First-principles data

| formula | space group | case | theory | remark | formation energy [eV] |
|---|---|---|---|---|---|
| hafnium germanate | Cmmm, #65 | neutral missing Ge atom, 48-atom cell, μi = μi(pure element) | SevenNet-l3i5 (machine-learned potential) | - | 9.40 |
| wurtzite boron nitride | - | neutral missing N atom, 36-atom simulation cell, N-rich chemical potentials | PET-OMat-S (machine-learned potential) | - | 5.51 |
| BaSrIn2O5 | Cc | neutral In vacancy (6-fold site), 36-atom cell, from the pure elements | r²SCAN | doubtful: it includes the strain energy of another functional's geometry | 8.48 |
| TaMoSe4 | P-6m2, #187 | neutral missing Mo atom, 24-atom cell, μi = μi(pure element) | rev-vdW-DF2 | doubtful: it includes the strain energy of another functional's geometry | 4.89 |
| Mg2SSe | Cm | neutral Mg vacancy (site 6 of 6), 36-atom cell, from the pure elements | MS2 | doubtful: it includes the strain energy of another functional's geometry | 5.34 |
| ZrTiN2 | R-3m, #166 | neutral missing Ti atom, 32-atom cell, μi = μi(pure element) | r²SCAN | doubtful: it includes the strain energy of another functional's geometry | 3.30 |
| HfZr2CN2 | P-3m1 | neutral Hf-on-Zr antisite, 24-atom cell, from the pure elements | SevenNet-l3i5 (machine-learned potential) | - | -0.17 |
| beta-lithium orthoarsenate | - | neutral missing O atom (site 1 of 3), 32-atom cell, μi = μi(pure element) | r²SCAN+D4 | doubtful: it includes the strain energy of another functional's geometry | 3.60 |